- MgCd$_{3}$Se$_{4}$ (space group P$\bar{4}$3m, #215), gap: HSE06, wavelength: 589, thickness: 500: an independent-particle absorption spectrum (r²SCAN+rVV10, shifted to HSE06's gap) computed height of the onset of absorption above the band gap 0.02 eV, refractive index at 589 nm 2.67, birefringence at 589 nm 0.000
- In$_{3}$AlO$_{6}$ (space group R$\bar{3}$, #148), gap: HSE06, wavelength: 589, thickness: 500: an independent-particle absorption spectrum (r²SCAN+rVV10, shifted to HSE06's gap) computed height of the onset of absorption above the band gap 0.53 eV, refractive index at 589 nm 1.97, birefringence at 589 nm 0.015